Simulation summary

| Formula | System | Functional | Remark | Result |
|---|---|---|---|---|
| the reaction Ir(C2H4)2(acac)* → Ir(CH3C(O)CC(CH3)O)(C2H4)2* + H* on Ir(211) precovered with 1.6 acac per nm² | 1.82 nm² cell, acac: acetylacetonate | harmonic transition-state theory on r²SCAN+rVV10//rev-vdW-DF2 | the same calculation in rev-vdW-DF2 missed its lab check on clean surfaces' barriers; the layer has a lower arrangement that the search missed; the layer rearranges into a higher form than its reference, and a lower one may exist; the search may have missed a lower arrangement of the layer; may be too fast, as any rise to the separated fragments isn't counted | log10(k_1/s⁻¹), forward step, T = 200 °C 5.5; log10(k_1/s⁻¹), forward step, T = 300 °C 6.6; log10(k_1/s⁻¹), forward step, T = 400 °C 7.4; log10 of the reactive sticking coefficient at 300 °C, neglecting site blocking by the layer 0.0 |
| Rh(CH₂CHCH₂)(CO)₂* → Rh(CH₂CHCH)(CO)₂* + H* on Rh(100) | - | harmonic transition-state theory on optB88-vdW//rev-vdW-DF2 | the same calculation in rev-vdW-DF2 missed its lab check on barriers; it probably has a faster way to split | log10(k_1/s⁻¹), forward step, T = 200 °C 10.2; log10(k_1/s⁻¹), forward step, T = 300 °C 10.7; log10(k_1/s⁻¹), forward step, T = 400 °C 11.1; log₁₀(k_−1/s⁻¹), reverse step, per site with θ = 1 for each reacting adsorbate, T = 300 °C 7.0; reactive sticking coefficient at 300 °C (log10) 0.0 |
| reaction Ti(CH3)2Cp2* → Ti(CH3)2(Cp)* + (Cp)* on Si-terminated C54-TiSi2(111) precovered with 8.8 Si per nm² | lateral cell area: 1.82 nm² | harmonic transition-state theory on RPBE//rev-vdW-DF2 | a pose with a barely broken bond is lower; an adsorbed state may be short-lived; the search may have missed a lower arrangement of the layer; may be too fast, as any rise to the separated fragments isn't counted; the reactant is unbound in this method, so this means little | log10(k_1/s⁻¹), forward step, T = 200 °C -3.1; log10(k_1/s⁻¹), forward step, T = 300 °C -0.4; log10(k_1/s⁻¹), forward step, T = 400 °C 1.5 |
| Al(C₂H₅)Br₂(ads) → AlBr₂(ads) + C₂H₅(ads) on Al-terminated ZrAl3-type ZrAl₃(110) | - | harmonic transition-state theory on r²SCAN+rVV10//rev-vdW-DF2 | the same calculation in rev-vdW-DF2 missed its lab check on barriers; the saddle is mainly another motion than the bond's breaking | log10(k_1/s⁻¹), forward step, T = 200 °C 9.3; log10(k_1/s⁻¹), forward step, T = 300 °C 9.9; log10(k_1/s⁻¹), forward step, T = 400 °C 10.2; log₁₀(k_−1/s⁻¹), reverse step, per site with θ = 1 for each reacting adsorbate, T = 300 °C 11.7; reactive sticking coefficient at 300 °C (log10) 0.0 |
| Ru(C2H5)Cp(CO)2_ads → Ru(CH3CH)Cp(CO)2_ads + H_ads on Ru(0001) precovered with 7.5 nm⁻² CO | lateral cell area: 1.59 nm² | harmonic transition-state theory on RPBE//rev-vdW-DF2 | may be too fast, as any rise to the separated fragments isn't counted; the reactant is unbound in this method, so this means little | log10(k_1/s⁻¹), forward step, T = 200 °C 8.4; log10(k_1/s⁻¹), forward step, T = 300 °C 9.2; log10(k_1/s⁻¹), forward step, T = 400 °C 9.7 |
| dissociation of adsorbed Mo(NH₃)P(PF₃) into adsorbed Mo(NH₃)(PF₃) and P on Mo/N-terminated β-Mo₂N(001) | - | harmonic transition-state theory on RPBE//rev-vdW-DF2 | - | log10(k_1/s⁻¹), forward step, T = 200 °C 6.9; log10(k_1/s⁻¹), forward step, T = 300 °C 8.0; log10(k_1/s⁻¹), forward step, T = 400 °C 8.7; log₁₀(k_−1/s⁻¹), reverse step, per site with θ = 1 for each reacting adsorbate, T = 300 °C 10.0 |
| CH₃CH₂I(a) → C₂H₅(a) + I(a) on the Mo(110) surface with a preadsorbed oxygen density of 10.7 atoms/nm² | lateral cell area: 1.12 nm² | harmonic transition-state theory on RPBE//rev-vdW-DF2 | the layer has a lower arrangement that the search missed; the barrier may be too high, as the path starts above the reactants' lowest state; the layer rearranges into a higher form than its reference, and a lower one may exist | log10(k_1/s⁻¹), forward step, T = 200 °C 0.6; log10(k_1/s⁻¹), forward step, T = 300 °C 2.9; log10(k_1/s⁻¹), forward step, T = 400 °C 4.4; log₁₀(k_−1/s⁻¹), reverse step, per site with θ = 1 for each reacting adsorbate, T = 300 °C -4.9 |
| elementary step SiCl₃OC(CH₃)(CHC(CH₃)(O))(ads) → SiCl₂OC(CH₃)(CHC(CH₃)(O))(ads) + Cl(ads) on NiSi(010) with Ni/Si termination, indexed with axes b < a < c | - | harmonic transition-state theory on RPBE//rev-vdW-DF2 | a lower, chelated state may have been missed; may include a sideways shift of the top layer, which this method favours | log10(k_1/s⁻¹), forward step, T = 200 °C 6.0; log10(k_1/s⁻¹), forward step, T = 300 °C 7.2; log10(k_1/s⁻¹), forward step, T = 400 °C 8.0 |
| the reaction Al(CH3CH(CH2)CH3)(iPr-amd)* → Al(CH3CH(CH2)CH3)* + iPr-amd* on Al-terminated NiAl(100) | iPr-amd: N,N'-diisopropylacetamidinate | harmonic transition-state theory on rev-vdW-DF2 | this method missed its lab check on barriers; DFT didn't follow the whole path | log10(k_1/s⁻¹), forward step, T = 200 °C 3.5; log10(k_1/s⁻¹), forward step, T = 300 °C 5.2; log10(k_1/s⁻¹), forward step, T = 400 °C 6.4; log₁₀(k_−1/s⁻¹), reverse step, per site with θ = 1 for each reacting adsorbate, T = 300 °C -0.5 |
| elementary step SiBrN(CH₃)₂* → N(CH₃)₂* + SiBr* over Mo/Si-terminated MoSi₂(110) (tetragonal phase) | - | harmonic transition-state theory on optB88-vdW//rev-vdW-DF2 | the same calculation in rev-vdW-DF2 missed its lab check on barriers | log10(k_1/s⁻¹), forward step, T = 200 °C 4.5; log10(k_1/s⁻¹), forward step, T = 300 °C 6.0; log10(k_1/s⁻¹), forward step, T = 400 °C 7.2; log₁₀(k_−1/s⁻¹), reverse step, per site with θ = 1 for each reacting adsorbate, T = 300 °C 6.3 |
| reaction HfCp2Cl2* → HfCpCl2* + (Cp)* on Si-terminated HfSi(210) (axes b < c < a) | - | harmonic transition-state theory on rev-vdW-DF2 | this method missed its lab check on barriers; DFT didn't follow the whole path | log10(k_1/s⁻¹), forward step, T = 200 °C 4.2; log10(k_1/s⁻¹), forward step, T = 300 °C 5.8; log10(k_1/s⁻¹), forward step, T = 400 °C 6.9; log₁₀(k_−1/s⁻¹), reverse step, per site with θ = 1 for each reacting adsorbate, T = 300 °C -2.1; reactive sticking coefficient at 300 °C (log10) 0.0 |
| reaction Al(CH3)3* → Al(CH3)2* + CH3* on Al-terminated RuAl(100) precovered with 2.5 (EtCp) per nm² | lateral cell area: 1.61 nm² | harmonic transition-state theory on RPBE//rev-vdW-DF2 | the barrier may be far too high, as the path may not begin at the reactant's lowest pose; the saddle has no imaginary mode on a rigid slab; the layer rearranges into a higher form than its reference, and a lower one may exist; the search may have missed a lower arrangement of the layer; the reactant is unbound in this method, so this means little | log10(k_1/s⁻¹), forward step, T = 200 °C -10.1; log10(k_1/s⁻¹), forward step, T = 300 °C -6.6; log10(k_1/s⁻¹), forward step, T = 400 °C -4.1 |
| reaction Pt(CH3)3(Cp)* + H* → Pt(CH3)2(Cp)* + CH4* on Pt(111) | - | harmonic transition-state theory on rev-vdW-DF2 | this method missed its lab check on barriers | 200 °C forward rate constant per site at unit coverages, log10(k/s⁻¹) -1.3; 300 °C forward rate constant per site at unit coverages, log10(k/s⁻¹) 1.2; 400 °C forward rate constant per site at unit coverages, log10(k/s⁻¹) 3.0 |
| reaction AlH3(N(CH3)3)* → AlH3* + N(CH3)3* on Al-terminated Al3Ta(110) precovered with 15.1 F per nm² | lateral cell area: 1.4 nm² | harmonic transition-state theory on r²SCAN+rVV10//rev-vdW-DF2 | the same calculation in rev-vdW-DF2 missed its lab check on clean surfaces' barriers; the surface itself rearranges; the layer rearranges into a lower form than its reference; an adsorbed state may be short-lived; the layer has a lower arrangement that the search missed; counts from the reactant's rearranged layer; the top may be too high, as its layer is in a higher form than the reactant's; the search may have missed a lower arrangement of the layer; may include a further rebuilding of the surface; only an estimate, as no saddle converged; may be too fast, as any rise to the separated fragments isn't counted | log10(k_1/s⁻¹), forward step, T = 200 °C 6.9; log10(k_1/s⁻¹), forward step, T = 300 °C 8.3; log10(k_1/s⁻¹), forward step, T = 400 °C 9.2 |
| SiCl₄* dissociation into SiCl₃* and Cl* on Si-terminated TaSi₂(10-12) with 6.5 preadsorbed Br atoms per nm² | lateral cell area: 1.53 nm² | harmonic transition-state theory on RPBE//rev-vdW-DF2 | the barrier may be too high, as the path starts above the reactants' lowest state; the layer rearranges into a higher form than its reference, and a lower one may exist; DFT didn't follow the whole path; may be too fast, as any rise to the separated fragments isn't counted; the reactant is unbound in this method, so this means little | log10(k_1/s⁻¹), forward step, T = 200 °C -23.9; log10(k_1/s⁻¹), forward step, T = 300 °C -17.6; log10(k_1/s⁻¹), forward step, T = 400 °C -13.2 |
| CH₃CH(CH₃)NCHCHNC(CH₃)CH₃* → CH₃CH(CH₃)NCHCNC(CH₃)CH₃* + H* on Ni(111) | - | harmonic transition-state theory on optB88-vdW//rev-vdW-DF2 | the same calculation in rev-vdW-DF2 missed its lab check on barriers | log10(k_1/s⁻¹), forward step, T = 200 °C 9.4; log10(k_1/s⁻¹), forward step, T = 300 °C 10.1; log10(k_1/s⁻¹), forward step, T = 400 °C 10.6; log₁₀(k_−1/s⁻¹), reverse step, per site with θ = 1 for each reacting adsorbate, T = 300 °C 7.5 |
| reaction IrF* → Ir* + F* on Si-terminated IrSi(011) (axes b < a < c) precovered with 5.1 F per nm² | lateral cell area: 1.57 nm² | harmonic transition-state theory on r²SCAN+rVV10//rev-vdW-DF2 | the same calculation in rev-vdW-DF2 missed its lab check on clean surfaces' barriers; the surface itself rearranges | log10(k_1/s⁻¹), forward step, T = 200 °C 6.7; log10(k_1/s⁻¹), forward step, T = 300 °C 7.7; log10(k_1/s⁻¹), forward step, T = 400 °C 8.3 |
| the reaction Si2Cl6* → SiCl2SiCl3* + Cl* on Si-terminated PtSi(011) (axes b < a < c) precovered with 3.8 PF3 per nm² | 1.58 nm² cell | harmonic transition-state theory on rev-vdW-DF2 | this method missed its lab check on clean surfaces' barriers; the layer has a lower arrangement that the search missed; the surface itself rearranges; DFT didn't follow the whole path; may be too fast, as any rise to the separated fragments isn't counted | log10(k_1/s⁻¹), forward step, T = 200 °C 2.3; log10(k_1/s⁻¹), forward step, T = 300 °C 3.9; log10(k_1/s⁻¹), forward step, T = 400 °C 4.9; log10 of the reactive sticking coefficient at 300 °C, neglecting site blocking by the layer -9.4 |
| reaction Ti(CH3)Cl3* → TiCl3* + CH3* on Al-terminated γ-TiAl(110) precovered with 3.7 CH3CH(CH2)CH3 per nm² | lateral cell area: 1.37 nm² | harmonic transition-state theory on r²SCAN+rVV10//rev-vdW-DF2 | the same calculation in rev-vdW-DF2 missed its lab check on clean surfaces' barriers; the layer rearranges into a higher form than its reference, and a lower one may exist; the saddle has no imaginary mode on a rigid slab; may include a further rebuilding of the surface; the slab's lower magnetic state isn't used; may be too fast, as any rise to the separated fragments isn't counted | log10(k_1/s⁻¹), forward step, T = 200 °C 5.6; log10(k_1/s⁻¹), forward step, T = 300 °C 7.0; log10(k_1/s⁻¹), forward step, T = 400 °C 8.0 |
| dissociation of adsorbed CH₂N to adsorbed HCN and H on Sc/Si-terminated ScSi(010) (unit cell with c < a < b) | - | harmonic transition-state theory on optB88-vdW//rev-vdW-DF2 | the same calculation in rev-vdW-DF2 missed its lab check on barriers | log10(k_1/s⁻¹), forward step, T = 200 °C 5.9; log10(k_1/s⁻¹), forward step, T = 300 °C 7.1; log10(k_1/s⁻¹), forward step, T = 400 °C 7.9; log₁₀(k_−1/s⁻¹), reverse step, per site with θ = 1 for each reacting adsorbate, T = 300 °C 7.1 |
| the reaction Sc(Me-amd)Cp2* → Sc(CH3NC(CH3)NCH2)Cp2* + H* on Al/Sc-terminated Al3Sc(111) precovered with 2.5 CH3CH(CH2)CH3 per nm² | 2.03 nm² cell, Me-amd: N,N'-dimethylacetamidinate | harmonic transition-state theory on rev-vdW-DF2 | this method missed its lab check on clean surfaces' barriers; may be too fast, as any rise to the separated fragments isn't counted | log10(k_1/s⁻¹), forward step, T = 200 °C -0.2; log10(k_1/s⁻¹), forward step, T = 300 °C 2.0; log10(k_1/s⁻¹), forward step, T = 400 °C 3.6 |
| Co(CH₂CHCH₂)(CO)₃* → Co(CO)₃* + CH₂CHCH₂* step on a mixed Co/Si-terminated CoSi(100) slab carrying 5.1 co-adsorbed CH₃ per nm² | lateral cell area: 1.56 nm² | harmonic transition-state theory on r²SCAN+rVV10//rev-vdW-DF2 | the same calculation in rev-vdW-DF2 missed its lab check on clean surfaces' barriers; the barrier may be too high, as the path starts above the reactants' lowest state; the slab's lower magnetic state isn't used; may be too fast, as any rise to the separated fragments isn't counted | log10(k_1/s⁻¹), forward step, T = 200 °C -7.9; log10(k_1/s⁻¹), forward step, T = 300 °C -4.3; log10(k_1/s⁻¹), forward step, T = 400 °C -1.7; log10 of the reactive sticking coefficient at 300 °C, neglecting site blocking by the layer -12.5 |
| the reaction Hf(N(CH3)2)4(NH2)* → Hf(N(CH3)2)4* + NH2* on Hf/N-terminated HfN(100) | - | harmonic transition-state theory on rev-vdW-DF2 | this method missed its lab check on barriers | log10(k_1/s⁻¹), forward step, T = 200 °C 2.4; log10(k_1/s⁻¹), forward step, T = 300 °C 4.3; log10(k_1/s⁻¹), forward step, T = 400 °C 5.7; log₁₀(k_−1/s⁻¹), reverse step, per site with θ = 1 for each reacting adsorbate, T = 300 °C 8.9 |
| surface reaction Al(CH₃)I₂* → Al(CH₃)I* + I* over θ-CuAl₂(101) (Al/Cu termination) | - | harmonic transition-state theory on RPBE//rev-vdW-DF2 | the saddle has no imaginary mode on a rigid slab; the saddle is mainly another motion than the bond's breaking | log10(k_1/s⁻¹), forward step, T = 200 °C 12.1; log10(k_1/s⁻¹), forward step, T = 300 °C 12.1; log10(k_1/s⁻¹), forward step, T = 400 °C 12.1; log₁₀(k_−1/s⁻¹), reverse step, per site with θ = 1 for each reacting adsorbate, T = 300 °C 10.2; reactive sticking coefficient at 300 °C (log10) -0.1 |